Calculated properties

Task: estimate the HSE06 hybrid DFT result for the (001) surface of Pd4Te (space group P-421c) (8.6 Å film).
Answer: near-Fermi-level density of states (DOS, window half-width ≈ 0.2 eV) 0.486 states/eV per atom

Q: What does HSE06 hybrid DFT give for IrRhZnAl (space group F-43m, No. 216)?
A: The near-Fermi-level density of states (DOS, window half-width ≈ 0.2 eV) is 0.199 states/eV per atom and the Fermi velocity averaged over the Fermi surface is 11.42 10⁵ m/s.

Q: What does HSEsol give for the (100) surface plane of Fe13Si2 (space group C2/m, No. 12) (11.3 Å film)?
A: The near-Fermi-level density of states (DOS, window half-width ≈ 0.2 eV) is 0.287 states/eV per atom, the spin polarization near the Fermi level is -31.76 % and the largest single-site spin moment (m_max) is 3.104 Bohr magnetons.

Task: estimate the r²SCAN+SOC result for the (110) surface plane of VTc (space group Pm-3m, No. 221) (6.3 Å film).
Answer: near-Fermi-level density of states (DOS, window half-width ≈ 0.2 eV) 0.831 states/eV per atom

Q: What does HSE06 hybrid DFT give for the (100) surface of Fe2Co5Ge (space group Pbam) (4.9 Å film)?
A: The near-Fermi-level density of states (DOS, window half-width ≈ 0.2 eV) is 0.272 states/eV per atom, the spin polarization near the Fermi level is 1.91 % and the largest single-site spin moment (m_max) is 3.342 Bohr magnetons.

Q: What does r2SCAN meta-GGA give for a (11-20) film of ScInAl (about 14 Å thick)?
A: The near-Fermi-level density of states (DOS, window half-width ≈ 0.2 eV) is 0.452 states/eV per atom.

Q: What does HSE03 give for the (11-20) surface plane of Zr4SnC2Se (space group P-6m2, No. 187) (5.1 Å film)?
A: The near-Fermi-level density of states (DOS, window half-width ≈ 0.2 eV) is 0.457 states/eV per atom.

Task: estimate the DFT (PBEsol) result for Ti2TaC2N (space group P-3m1, No. 164).
Answer: near-Fermi-level density of states (DOS, window half-width ≈ 0.2 eV) 0.343 states/eV per atom

Q: What does r2SCAN meta-GGA give for the (110) surface plane of Ti5CrRh4 (space group P4/mmm, No. 123) (4.2 Å film) (remark: doubtful)?
A: The near-Fermi-level density of states (DOS, window half-width ≈ 0.2 eV) is 1.056 states/eV per atom.

Task: estimate the DFT (PBEsol) result for the (10-11) surface plane of HfNi6Ge6 (space group P6/mmm, No. 191) (11.4 Å film).
Answer: near-Fermi-level density of states (DOS, window half-width ≈ 0.2 eV) 0.741 states/eV per atom

Q: What does DFT (PBEsol) give for the (100) surface plane of Mg5Sb (space group Cmmm, No. 65) (11.1 Å film)?
A: The near-Fermi-level density of states (DOS, window half-width ≈ 0.2 eV) is 0.425 states/eV per atom.

Q: What does r2SCAN meta-GGA give for the (100) surface plane of Ru3CoAl4 (space group I4/mmm, No. 139) (8.3 Å film)?
A: The near-Fermi-level density of states (DOS, window half-width ≈ 0.2 eV) is 0.763 states/eV per atom.

Q: What does v2-sregTM give for CaAuIn2 (space group Cmcm) (remark: doubtful)?
A: The near-Fermi-level density of states (DOS, window half-width ≈ 0.2 eV) is 0.327 states/eV per atom.

Q: What does HSE06 hybrid DFT give for the (010) surface plane of Au3Sb2 (space group Ibam, No. 72) (5.7 Å film)?
A: The near-Fermi-level density of states (DOS, window half-width ≈ 0.2 eV) is 0.484 states/eV per atom.

Q: What does optB88-vdW give for a (010)-oriented slab of Zr2ZnAl (about 8 Å thick (on the ordered crystal's own axes), with Sn for the outermost Al)?
A: The near-Fermi-level density of states (DOS, window half-width ≈ 0.2 eV) is 1.180 states/eV per atom.

Q: What does r2SCAN meta-GGA give for YNbSi (space group I4/mmm, No. 139)?
A: The near-Fermi-level density of states (DOS, window half-width ≈ 0.2 eV) is 1.028 states/eV per atom.

Task: estimate the r²SCAN+rVV10 result for Cu3Si (space group Pm-3m, No. 221).
Answer: near-Fermi-level density of states (DOS, window half-width ≈ 0.2 eV) 0.265 states/eV per atom and Fermi velocity averaged over the Fermi surface 10.41 10⁵ m/s

Task: estimate the HSE06 hybrid DFT result for a (001)-oriented slab of ScAs (about 14 Å thick, with Ti for the outermost Sc).
Answer: near-Fermi-level density of states (DOS, window half-width ≈ 0.2 eV) 0.492 states/eV per atom

Task: estimate the DFT (PBEsol) result for the (11-20) surface plane of HgBiAs (space group P3m1, No. 156) (10.2 Å film).
Answer: near-Fermi-level density of states (DOS, window half-width ≈ 0.2 eV) 0.116 states/eV per atom

Task: estimate the OFR2 result for the (100) surface plane of Ta2Co2Al (space group P4/mbm, No. 127) (10.2 Å film).
Answer: near-Fermi-level density of states (DOS, window half-width ≈ 0.2 eV) 0.778 states/eV per atom

Q: What does DFT (PBEsol) give for the (100) surface plane of AuSn (space group Pnma, No. 62) (8.7 Å film) (remark: doubtful)?
A: The near-Fermi-level density of states (DOS, window half-width ≈ 0.2 eV) is 0.419 states/eV per atom.

Task: estimate the r2SCAN meta-GGA result for the (100) surface plane of YPt2Cu (space group I4/mmm, No. 139) (10.2 Å film) (remark: doubtful).
Answer: near-Fermi-level density of states (DOS, window half-width ≈ 0.2 eV) 0.454 states/eV per atom

Task: estimate the r2SCAN meta-GGA result for the (100) surface of Ru3Ir (space group Imm2) (4.1 Å film).
Answer: near-Fermi-level density of states (DOS, window half-width ≈ 0.2 eV) 1.675 states/eV per atom

Task: estimate the TM result for ordered Ta0.5Nb0.5Ge2 (space group C2/m, No. 12).
Answer: near-Fermi-level density of states (DOS, window half-width ≈ 0.2 eV) 0.287 states/eV per atom